Simulation summary

| compound | case | theory | remark | result |
|---|---|---|---|---|
| the aqueous oxidation of the Ga-Sb bond of Ga(OH)2(H2O)-SbH2 (a cluster model of GaSb) by H2O2 | 3 further explicit waters, etchant at 1 mol/L, multistep oxidation | ωB97M-V/SMD//B3LYP-D4 | this method missed its lab check; includes the metal's uptake of water; the metal may hold too few waters | electronic energy of the first transition state relative to the separated reactants (Ga-O forms, Ga-O breaks and 3 H transfers) -8.3 kJ/mol |
| aqueous cleavage of the Sn-O bond of Sn(CH3)(OH)2-OSn(OH)2CH3 (a cluster model of a tin-oxo resist) by H2O2 (keeping its O-O bond) | extra explicit waters: 3, etchant: 1 M, path: new group binds to the metal first | ωB97M-V/SMD//B3LYP-D4 | this method missed its lab check; includes the metal's uptake of water; the metal may hold too few waters; forms with a further bridge, which can be much lower, were left out | electronic energy of the first transition state relative to the separated reactants (Sn-O forms) -65.6 kJ/mol; electronic energy of the first intermediate relative to the separated reactants (with the bond whole and a new group other than water on the metal) -72.2 kJ/mol; electronic energy of the second transition state relative to the separated reactants (H transfer) -63.4 kJ/mol; electronic energy of the second intermediate relative to the separated reactants (with the bond whole and a new group other than water on the metal) -87.0 kJ/mol; electronic energy of the third transition state relative to the separated reactants (Sn-O breaks) -66.1 kJ/mol |